DFT results

## Al(CH$_{3}$)$_{2}$ClF* dissociation to Al(CH$_{3}$)$_{2}$F* + Cl* on the (110) face of Al-terminated D0₂₃ (ZrAl3-type) ZrAl$_{3}$
rev-vdW-DF2 results
remark: this method missed its lab check; the barrier may be too low, as DFT didn't follow the whole path
activation energy from the adsorbed reactant: 0.50 eV

## the reaction Ir(acac)2* → Ir(CH3C(O)CHC(CH2)O)(acac)* + H* on Ir(100), acac: acetylacetonate
RPBE//rev-vdW-DF2 results
remark: the barrier may be far too high, as the path may not begin at the reactant's lowest pose
activation energy from the adsorbed reactant: 1.13 eV

## the reaction CHCCHC* → 2 CHC* on Rh(100)
RPBE//rev-vdW-DF2 results
activation energy from the adsorbed reactant: 0.96 eV

## the reaction Ru(C2H5)F4* → Ru(C2H4)F4* + H* on Al/Ru-terminated RuAl(110)
rev-vdW-DF2 results
remark: this method missed its lab check
activation energy from the adsorbed reactant: 1.05 eV